First-principles data

| compound | system | theory | remark | result |
|---|---|---|---|---|
| gaseous Zn(acac)2(OMe2) | acac: acetylacetonato | PBE0-D3(BJ) | - | dipole moment 1.45 D; HOMO energy -6.41 eV; calculated HOMO-LUMO gap 5.37 eV; zero-point energy 805.8 kJ/mol; standard entropy at 298 K 675 J/(mol K); harmonic wavenumber of the strongest infrared band 1652 cm-1 |
| (010)-oriented monoclinic HfO$_2$ between (110)-oriented tungsten electrodes with an additional 5.6 oxygen atoms per square nanometre | W atom (bonded to 1 Cl at 2.58 Å and 10 W at 2.59 to 3.21 Å; bonded to the added Cl; in the electrode's outer plane) at Cl on O's site (2.1 Å into the monoclinic HfO2(010) from the electrode's outer plane) in a stack | LAK ΔSCF on r2SCAN geometries | atoms' shifts narrowly missed their lab check; one small model of the interface; includes a wider rearrangement of the stack; atoms move off their sites | core-level W 4f binding-energy shift (relative to the same atom without the defect) -0.48 eV |
| anatase TiO2 | (101) film at -0.5% biaxial strain, space group C2/m | r2SCAN+rVV10 | not checked against measurements | strain energy relative to the stress-free cell 1.5 meV per formula unit; mean in-plane stress (positive if tensile) -1.5 GPa |
| amorphous oxide with a metal composition of In:Ga:Zn = 2:1:3 | In atom (neighbours O at 2.07, 2.08, 2.15, 2.18 and 2.25 Å; nearest metal Zn at 2.97 Å; 4.83 Å from the defect) at an O vacancy (charge +1; the missing O was bonded to 1 In and 2 Zn; nearest metals Zn at 1.6 Å, In at 2.0 Å, Zn at 2.5 Å, Zn at 3.3 Å and Zn at 3.4 Å) | LAK on r2SCAN geometries | not checked against measurements; a learned potential made the glass; the structure isn't a minimum in HSE06; it may ionize in a larger cell; the isotropic part lacks core polarization; this form is never the stable one in HSE06 | isotropic ¹¹⁵In hyperfine coupling 70.9 MHz; principal ¹¹⁵In hyperfine value (smallest in size) 69.6 MHz; principal ¹¹⁵In hyperfine value (middle in size) 69.7 MHz; principal ¹¹⁵In hyperfine value (largest in size) 73.4 MHz |